Calculated properties

TaCo2 (space group Fd-3m), point defect In_Co, 1-in-16 replacement
functional: TM
density of states within about 0.4 eV of the Fermi level: 1.294 states/eV per atom
spin polarisation near the Fermi level: -8.99 %
largest spin moment on one atom: 0.252 μB

AuSnBi (space group P3m1), point defect Li_Sn, 1-in-9 replacement
functional: r²SCAN
remark: doubtful
density of states within about 0.4 eV of the Fermi level: 0.506 states/eV per atom